Simulation summary

RuO4 adsorbed on a full inhibitor layer of butylphosphonic acid (bound by BuPO3H2 → PC4H10O3* + ½ H2; 5.7 per nm²), less one molecule per cell, on bare (0001) face of ruthenium (slab cell with a surface area of 1.57 nm²) was studied in r2SCAN+rVV10 (remark: not checked against measurements; it binds more strongly between the inhibitors; the adsorbed precursor is ionized, so this holds only at about one per cell; the reference layer relaxed to a lower form), where its molecular adsorption energy (negative if bound) equals -1.42 eV. Within HSE06-D3(BJ)//r2SCAN+rVV10, bis(cyclopentadienyl)cobalt adsorbed on amorphous Al$_2$O$_3$ with 7.2×10¹⁴ OH/cm² (slab cell with a surface area of 1.11 nm²) (remark: not checked against measurements; one patch of a glass that a learned potential made; the slab has a lower form) is found to have a molecular adsorption energy (negative if bound) of -0.94 eV. Within HSE06-D3(BJ)//r2SCAN+rVV10, tetrakis(dimethylamido)hafnium adsorbed on a full inhibitor layer of butyl(dimethylamino)dimethylsilane (bound by SiMe2(nBu)(NMe2) + H* → SiC6H15* + C2H7N; 2.1 per nm²), less one molecule per cell, on amorphous SiO$_2$ with 4.1×10¹⁴ OH/cm² (slab cell with a surface area of 1.45 nm²) (remark: not checked against measurements; one patch of a glass that a learned potential made; the slab has a lower form) is found to have a molecular adsorption energy (negative if bound) of -1.20 eV. Within optB88-vdW//r2SCAN+rVV10, isopropoxodimethylaluminium adsorbed on a full inhibitor layer of acetylacetone (enol) (bound by Hacac → C5H7O2* + ½ H2; 2.7 per nm²), less one molecule per cell, on bare (110) face of tungsten (slab cell with a surface area of 1.48 nm²) (remark: not checked against measurements) is found to have a molecular adsorption energy (negative if bound) of -2.20 eV. (3-aminopropyl)triethoxysilane adsorbed on amorphous Si$_3$N$_4$ with 4.3 NH$_2$ and 4.3 NH per 100 Å² of surface (slab cell with a surface area of 1.16 nm²) was studied in HSE06-D3(BJ)//r2SCAN+rVV10 (remark: not checked against measurements; crowded by its periodic images; one patch of a glass that a learned potential made; the slab has a lower form), where its molecular adsorption energy (negative if bound) equals -1.45 eV.